Computed values

Y4PtZn2Al (space group R-3m), (11-20) surface, 12.4 Å film by DFT (PBEsol) => electron work function 3.59 eV
PZT 50/50 (space group Cm, #8), Sb_{Zr}, 1 out of 4 by PET-OMat-S (machine-learned potential) => substitution energy E_sub 6.27 eV
CsH2I (100) surface (space group Pmmn, #59), film thickness 10.8 Å by r2SCAN+rVV10 => conduction band minimum below the vacuum level 0.85 eV
Ag2HgGeS2Te2 (space group Fmm2), (110) surface, 12.0 Å film by HSE06 hybrid DFT => conduction band minimum below the vacuum level 4.04 eV
CsCl-type cobalt monosilicide (space group Pm-3m, #221), substitutional vanadium on the Co site, 1 out of 16 by r2SCAN meta-GGA => average DOS within approximately ±0.4 eV of the Fermi level 0.264 states/eV per atom, spin polarization P close to the Fermi level 0.46 %, total magnetic moment per cell 11.81 Bohr magnetons, maximum local spin moment 0.955 Bohr magnetons
TaCu5 (110) surface (space group P4/mmm, #123), film thickness 3.8 Å by PET-OMat-S (machine-learned potential) => specific surface energy 1.73 J/m²
Nb3S4 (space group P6_3/m, #176), Ta_{Nb}, 1 out of 12 by HSE06 hybrid DFT => substitution energy E_sub 0.32 eV
NiAg2CuO4 (space group P2/m, #10), neutral V_{Ni}, simulation box of 32 atoms by r2SCAN meta-GGA => average outward displacement of the defect's nearest neighbors 0.208 Å, largest displacement magnitude among host-lattice atoms 0.247 Å